First-principles data

[PBEsol] Hf2PbSiO8 (Cmm2): enthalpy of formation = -2.64 eV/atom
[r2SCAN] CsGeFBr2 (P2_1/m): enthalpy of formation = -1.76 eV/atom
[PBEsol] Li2TlSbO4 (I-42m): enthalpy of formation = -1.46 eV/atom
[rev-vdW-DF2] InAl4As4Sb (R3m) (remark: doubtful: it includes the strain energy of another functional's geometry): enthalpy of formation = -0.35 eV/atom
[RPA@r²SCAN] LiTiNO (P-6m2): enthalpy of formation = -1.99 eV/atom
[PBEsol] Ge2SnS2Se (P3m1): enthalpy of formation = -0.32 eV/atom
[PET-OMAD-S (machine-learned potential)] ordered GeTe0.75Se0.25 (R3m): enthalpy of formation = -0.13 eV/atom
[PBEsol+D3(BJ)] Cs2AlH5 (P4/mmm): enthalpy of formation = -0.43 eV/atom